| Compound | Symmetry | Case | Theory | Remark | E_surf [J/m2] |
|---|---|---|---|---|---|
| monoclinic Zn3SeTe2 (010) surface | #9 | 18.8 Å film | GAM | doubtful: it includes the strain energy of another functional's geometry | 0.23 |
| tetragonal URu2Si2 (100) surface | #139 | 6.2 Å film | PBEsol | not the ground state | 2.53 |